compound & system & method & remark & internuclear distance r between the attacked silicon and the leaving nitrogen [Å] & Si···Br separation of the attacked centre and the guest molecule's Br [Å] & Br(molecule)–H(transferred) distance [Å] & distance of the transferred hydrogen atom from the leaving nitrogen atom [Å] \\
\hline
hydrogenated amorphous silicon carbon nitride (SiCN:H) with 39 at.% H (model composition Si₃₆N₂₂C₂₈H₅₄) & reaction Si-N + HBr → Si-Br + H-N of one molecule with one Si-N bond, at one 1.76 Å bond picked as typical, with the attacked Si bonded to 1 H, 1 N and 2 C, and the leaving N to 3 Si at angles of 106° and 117° to the bond, with the molecule beside it, before it reacts & r2SCAN+rVV10 & the glass is a bond-switching model & 1.79 & 3.30 & 1.46 & 1.96 \\